Computed values

an adlayer of NH3 on Al-terminated RuAl(100), 1.07 nm² cell by rev-vdW-DF2 (remark: not checked against measurements; the program warned about an electronic state) => coverage-averaged adsorption energy at 5.6/nm², per adsorbate, negative when stable -0.76 eV, coverage-averaged adsorption energy at 7.4/nm², per adsorbate, negative when stable -0.64 eV
CO* on Ni-terminated δ-Ni₂Si(100) (b < a < c), 1.05 nm² cell by optB88-vdW//rev-vdW-DF2 (remark: not checked against measurements) => coverage-averaged adsorption energy at 1.0/nm², per adsorbate, negative when stable -1.78 eV, coverage-averaged adsorption energy at 3.8/nm², per adsorbate, negative when stable -1.83 eV, coverage-averaged adsorption energy at 5.7/nm², per adsorbate, negative when stable -1.71 eV, coverage-averaged adsorption energy at 7.6/nm², per adsorbate, negative when stable -1.65 eV, coverage-averaged adsorption energy at 8.6/nm², per adsorbate, negative when stable -1.49 eV, coverage-averaged adsorption energy at 9.6/nm², per adsorbate, negative when stable -1.36 eV
an adlayer of CH3 on Si-terminated NbSi2(10-12), 1.53 nm² cell by optB88-vdW//rev-vdW-DF2 (remark: not checked against measurements; the surface itself rearranges; may be far too high, as forms that rebuild the surface were set aside) => coverage-averaged adsorption energy at 9.8/nm², per adsorbate, negative when stable -2.02 eV
an adlayer of NH3 on Co(0001), 0.85 nm² cell by r2SCAN+rVV10//rev-vdW-DF2 (remark: not checked against measurements; at best metastable in rev-vdW-DF2) => coverage-averaged adsorption energy at 7.1/nm², per adsorbate, negative when stable -0.48 eV